First-principles data

Within GGA-PBEsol, PtV4 in R-3m (remark: doubtful) is found to have an intraband plasma frequency ω_p (E ∥ c) of 4.850 eV.
InZnHf2 in P4/mmm was studied in GGA-PBEsol (remark: doubtful), where its intraband plasma frequency ω_p (E ∥ c) equals 2.587 eV.
Nb2AlC in R-3m was studied in GGA-PBEsol (remark: doubtful), where its intraband plasma frequency ω_p (E ∥ c) equals 4.375 eV.
Within GGA-PBEsol, BaZnGe3 in I4mm (remark: doubtful) is found to have an intraband plasma frequency ω_p (E ∥ c) of 2.256 eV and a ρ_0λ along c of 64.94 10⁻¹⁶ Ω m².
HfNbN2 in P-6m2 (1 + 1 superlattice) was studied in GGA-PBEsol, where its intraband plasma frequency ω_p (E ∥ c) equals 5.553 eV, its direction-averaged ρλ equals 12.98 10⁻¹⁶ Ω m², its ρλ perpendicular to the c-axis equals 18.01 10⁻¹⁶ Ω m², its ρ_0λ along c equals 8.321 10⁻¹⁶ Ω m², its Voigt-Reuss-Hill Poisson ratio ν_VRH equals 0.259 and its polycrystalline longitudinal elastic wave velocity v_l equals 6.878 km/s.
Within GGA-PBEsol, PtW4 in R-3m (constrained to the V4Pt lattice) (remark: doubtful) is found to have an intraband plasma frequency ω_p (E ∥ c) of 7.033 eV.
Within r²SCAN, In3ZnBa in I4mm (remark: doubtful) is found to have an intraband plasma frequency ω_p (E ∥ c) of 3.917 eV and a ρ_0λ along c of 24.73 10⁻¹⁶ Ω m².
Within r²SCAN, Al3CoTa2 in R-3m (at p = 5 GPa) (remark: doubtful) is found to have an intraband plasma frequency ω_p (E ∥ c) of 3.673 eV.